First-principles data

| crystal | case | method | remark | defect-to-electrode electron transfer (Bader charge analysis) | distance from the H atom to its nearest bonded neighbour, O [Å] | atoms-in-molecules (AIM) net charge on the hydrogen atom [e] |
|---|---|---|---|---|---|---|
| interstitial H in a TiN(001)/m-HfO2(010)/TiN(001) stack with an excess of 7.5 O per nm² | 2.1 Å from the electrode's outer plane at interface 1, 9.4×10¹³ per cm² | r2SCAN meta-GGA | one site in one model | 0.42 | 0.990 | 0.64 |